DFT results

crystal & symmetry & system & theory & remark & result \\
\hline
CeThO4 & R-3m & - & r²SCAN+rVV10 & - & bulk modulus B 199 GPa \\
hexagonal WMoSe$_{2}$S$_{2}$ (10-13) & P-6m2, no. 187 & - & r²SCAN+rVV10 & may be polar & surface energy per unit area 1.22 J m⁻² \\
trigonal Hg$_{15}$Se$_{2}$ & P-3m1, no. 164 & - & r²SCAN+rVV10 & - & crystal density 11.46 g cm⁻³; cohesive energy of the solid 0.98 eV atom⁻¹; electronic density of states at the Fermi level N(E$_{F}$) 0.23 per eV per atom \\
monoclinic Lu$_{2}$NiGe$_{6}$ & C2/m, no. 12 & - & r²SCAN & - & crystal density 8.55 g cm⁻³; E$_{compound}$ − E$_{competing}$ phases -24 meV per atom; cohesive energy of the solid 4.57 eV atom⁻¹; electronic density of states at the Fermi level N(E$_{F}$) 0.22 per eV per atom \\
rhombohedral Ta$_{3}$C$_{2}$ & R-3c, no. 167 & - & r²SCAN & - & resistivity × mean free path (ρλ) 13.2 10⁻¹⁶ Ω m²; ρλ figure of merit along the optimum axis 8.7 10⁻¹⁶ Ω m²; ρλ figure of merit along the least favorable axis 17.9 10⁻¹⁶ Ω m²; transport spin polarisation P$_{t}$ (negative for minority spin) 0.00 % \\
ZrTcN3 & Cmcm & (132) surface & r²SCAN & - & work function φ 4.29 eV \\
tetragonal Mg$_{4}$Ga$_{2}$N & I4$_{1}$/amd, no. 141 & - & r²SCAN & - & lowest antisite pair formation energy 2.02 eV \\
tetragonal Ti$_{4}$Al$_{2}$Bi & I4/mmm, no. 139 & - & r²SCAN & - & average volume per atom 17.9 A^3/atom \\
trigonal Na$_{3}$Lu$_{4}$YAg$_{2}$O$_{10}$ & P-3m1, no. 164 & - & r²SCAN & - & calculated E$_{g}$ 2.95 eV \\
triclinic Sr$_{3}$Ge$_{7}$Si$_{5}$O$_{27}$ & P1, no. 1 & substitutional Cr on the Ge site ($\mathrm{Cr_{Ge}}$) & the study of a defect (r²SCAN, against HSE06's band edges) & - & defect formation energy for a midgap Fermi level, minimized over the allowed atomic chemical potentials 0.44 eV \\
CuVO4 & Imma & - & r²SCAN & - & enthalpy of formation -1.64 eV atom⁻¹ \\
Yb3IrC4 & C2/m & (001) surface & r²SCAN+rVV10 & - & surface energy per unit area 1.15 J m⁻² \\
triclinic TlSr$_{16}$Bi$_{8}$Sc$_{6}$RhO$_{48}$ & P-1, no. 2 & - & r²SCANh & - & calculated E$_{g}$ 1.89 eV \\
LiPr2BN2Te2 & C2 & - & r²SCAN+rVV10 & - & crystal density 5.48 g cm⁻³; electronic density of states at the Fermi level N(E$_{F}$) 0.343 per eV per atom \\
LiCu3S2 & Pn-3m & - & HSE & - & calculated minimum vertical gap between the valence and conduction bands 1.11 eV \\
monoclinic Ba$_{4}$CuNiTi$_{2}$O$_{12}$ (10-1) & C2/m, no. 12 & - & r²SCAN & - & H adsorption energy at an anion site -2.81 eV \\
tetragonal Ca$_{5}$Ir$_{2}$ICl & I4/mcm, no. 140 & - & r²SCAN & - & enthalpy of formation -0.98 eV atom⁻¹ \\
monoclinic TaPt$_{3}$ (100) & P2$_{1}$/m, no. 11 & slab: large & BEEF-vdW, on RPBE's structures & - & C adsorption energy (BEEF-vdW) 2.63 eV; O adsorption energy (BEEF-vdW) -0.79 eV; carbon adsorption energy minus oxygen adsorption energy with the BEEF-vdW functional 3.42 eV \\
cubic TiRuBe$_{2}$ & Fm-3m, no. 225 & - & r²SCAN & - & average volume per atom 11.3 A^3/atom \\
monoclinic Ga$_{2}$AlP$_{3}$ (101) & Cc, no. 9 & - & r²SCAN & - & surface energy per unit area 0.96 J m⁻² \\
Rh5AgSn2 & I41/amd & - & GGA-PBEsol & - & bulk modulus B 207 GPa \\
tetragonal TlInP$_{2}$ & P-4m2, no. 115 & face: (0 0 1) & r²SCAN+rVV10 & - & contribution of {001} to the surface area of the equilibrium crystal shape (ECS) 0.0 % \\
Co4AlSi3 & Im-3m & - & r²SCAN & - & bulk modulus B 236 GPa \\
triclinic Ba$_{3}$GeNb$_{32}$O$_{56}$ & P1, no. 1 & - & r²SCAN & - & average volume per atom 12.5 A^3/atom \\